First-principles data

DFT-r2SCAN gives rhombohedral LaPd$_4$Zn$_2$Al (space group #166) a reflectance at a wavelength of 450 nm of 49 %, a reflectance at a wavelength of 550 nm of 58 %, a reflectance at a wavelength of 633 nm of 70 % and a reflectance at a wavelength of 650 nm of 72 %.
DFT-r2SCAN gives orthorhombic Sc$_3$Cu$_4$Ge$_4$ (space group #71) a reflectance at a wavelength of 450 nm of 50 %, a reflectance at a wavelength of 550 nm of 51 %, a reflectance at a wavelength of 633 nm of 51 % and a reflectance at a wavelength of 650 nm of 51 %.
DFT-r2SCAN gives orthorhombic ordered Hf$_{0.5}$Zr$_{2.5}$Al (space group #55) a reflectance at a wavelength of 450 nm of 59 %, a reflectance at a wavelength of 550 nm of 58 %, a reflectance at a wavelength of 633 nm of 53 % and a reflectance at a wavelength of 650 nm of 54 %.
DFT-r2SCAN gives tetragonal BaHg$_4$ (space group #139) a reflectance at a wavelength of 450 nm of 58 %, a reflectance at a wavelength of 550 nm of 63 %, a reflectance at a wavelength of 633 nm of 65 % and a reflectance at a wavelength of 650 nm of 65 %.
DFT-r2SCAN gives tetragonal Hf$_5$Ga$_2$Sb (space group #140) a reflectance at a wavelength of 450 nm of 41 %, a reflectance at a wavelength of 550 nm of 45 %, a reflectance at a wavelength of 633 nm of 47 % and a reflectance at a wavelength of 650 nm of 47 %.
DFT-r2SCAN predicts that tetragonal BaCu$_2$Au$_9$ (space group #141) has a reflectance at a wavelength of 450 nm of 46 %, a reflectance at a wavelength of 550 nm of 58 %, a reflectance at a wavelength of 633 nm of 71 % and a reflectance at a wavelength of 650 nm of 74 %.
DFT-r2SCAN gives tetragonal NiPdCu$_6$ (space group #123) a reflectance at a wavelength of 450 nm of 59 %, a reflectance at a wavelength of 550 nm of 62 %, a reflectance at a wavelength of 633 nm of 65 % and a reflectance at a wavelength of 650 nm of 66 %.
DFT-r2SCAN predicts that orthorhombic Dy$_2$Al$_3$Ge$_4$ (space group #64) has a reflectance at a wavelength of 450 nm of 62 %, a reflectance at a wavelength of 550 nm of 63 %, a reflectance at a wavelength of 633 nm of 63 % and a reflectance at a wavelength of 650 nm of 63 %.
DFT-r2SCAN predicts that tetragonal CaMnCoC$_2$ (space group #119) has a reflectance at a wavelength of 450 nm of 40 %, a reflectance at a wavelength of 550 nm of 39 %, a reflectance at a wavelength of 633 nm of 38 % and a reflectance at a wavelength of 650 nm of 40 %.
DFT-r2SCAN predicts that G-phase Nb$_6$Ni$_{16}$Ge$_7$ has a reflectance at a wavelength of 450 nm of 51 %, a reflectance at a wavelength of 550 nm of 55 %, a reflectance at a wavelength of 633 nm of 58 % and a reflectance at a wavelength of 650 nm of 59 %.
DFT-r2SCAN predicts that rhombohedral YNi$_4$ZnSn$_2$ (space group #166) has a reflectance at a wavelength of 450 nm of 40 %, a reflectance at a wavelength of 550 nm of 54 %, a reflectance at a wavelength of 633 nm of 59 % and a reflectance at a wavelength of 650 nm of 59 %.
DFT-r2SCAN predicts that MgAg8Ga6 (space group R-3) has a reflectance at a wavelength of 450 nm of 75 %, a reflectance at a wavelength of 550 nm of 77 %, a reflectance at a wavelength of 633 nm of 79 % and a reflectance at a wavelength of 650 nm of 79 %.
r²SCAN+rVV10 predicts that orthorhombic In$_4$Bi (space group #64) has a reflectance at a wavelength of 450 nm of 78 %, a reflectance at a wavelength of 550 nm of 78 %, a reflectance at a wavelength of 633 nm of 81 % and a reflectance at a wavelength of 650 nm of 81 %.
DFT-r2SCAN gives tetragonal ScPdZn (space group #107) a reflectance at a wavelength of 450 nm of 39 %, a reflectance at a wavelength of 550 nm of 47 %, a reflectance at a wavelength of 633 nm of 45 % and a reflectance at a wavelength of 650 nm of 45 %.
DFT-r2SCAN predicts that Ba2PdPaO6 (space group P4/mmm) has a reflectance at a wavelength of 450 nm of 10 %, a reflectance at a wavelength of 550 nm of 14 %, a reflectance at a wavelength of 633 nm of 33 % and a reflectance at a wavelength of 650 nm of 38 %.
DFT-r2SCAN predicts that orthorhombic MoRu$_3$ (space group #25) has a reflectance at a wavelength of 450 nm of 69 %, a reflectance at a wavelength of 550 nm of 66 %, a reflectance at a wavelength of 633 nm of 66 % and a reflectance at a wavelength of 650 nm of 66 %.
DFT-r2SCAN gives Hf3TiSn2C2 (space group P3m1) a reflectance at a wavelength of 450 nm of 50 %, a reflectance at a wavelength of 550 nm of 47 %, a reflectance at a wavelength of 633 nm of 47 % and a reflectance at a wavelength of 650 nm of 47 %.
DFT-r2SCAN gives orthorhombic ScNiAl (space group #62) a reflectance at a wavelength of 450 nm of 53 %, a reflectance at a wavelength of 550 nm of 58 %, a reflectance at a wavelength of 633 nm of 55 % and a reflectance at a wavelength of 650 nm of 56 %.
DFT-r2SCAN predicts that orthorhombic Mn$_3$Ru$_4$Al (space group #47) has a reflectance at a wavelength of 450 nm of 58 %, a reflectance at a wavelength of 550 nm of 56 %, a reflectance at a wavelength of 633 nm of 56 % and a reflectance at a wavelength of 650 nm of 56 %.
DFT-r2SCAN predicts that trigonal SrMgAg$_2$Sn$_2$ (space group #164) has a reflectance at a wavelength of 450 nm of 48 %, a reflectance at a wavelength of 550 nm of 36 %, a reflectance at a wavelength of 633 nm of 43 % and a reflectance at a wavelength of 650 nm of 41 %.
r²SCAN+rVV10 gives rhombohedral ZnSnBiSb (space group #160) a reflectance at a wavelength of 450 nm of 47 %, a reflectance at a wavelength of 550 nm of 40 %, a reflectance at a wavelength of 633 nm of 38 % and a reflectance at a wavelength of 650 nm of 38 %.
r²SCAN+rVV10 gives La4SbAs3 (space group Pmmm) a reflectance at a wavelength of 450 nm of 35 %, a reflectance at a wavelength of 550 nm of 32 %, a reflectance at a wavelength of 633 nm of 34 % and a reflectance at a wavelength of 650 nm of 34 %.
DFT-r2SCAN predicts that Pt15ZnSn4 (space group P4/mmm) has a reflectance at a wavelength of 450 nm of 60 %, a reflectance at a wavelength of 550 nm of 64 %, a reflectance at a wavelength of 633 nm of 62 % and a reflectance at a wavelength of 650 nm of 61 %.
DFT-r2SCAN predicts that tetragonal Ni$_7$ZnAs$_2$ (space group #139) has a reflectance at a wavelength of 450 nm of 52 %, a reflectance at a wavelength of 550 nm of 60 %, a reflectance at a wavelength of 633 nm of 64 % and a reflectance at a wavelength of 650 nm of 64 %.